DFT results

Calculations on Pb3ZrTi2O9 (Pm) (+1.6% uniaxial strain along [001]) with GGA-PBEsol yield a longest distance from Ti to its first shell of neighbours of 2.278 Å and a mean transverse strain of -0.425 %.
With GGA-PBE, we obtain for ordered Hf<sub>0.5</sub>Ti<sub>0.5</sub>O<sub>2</sub> (#59) (under 15 GPa pressure) a longest distance from Ti to its first shell of neighbours of 1.954 Å and a change in volume of -7.539 %.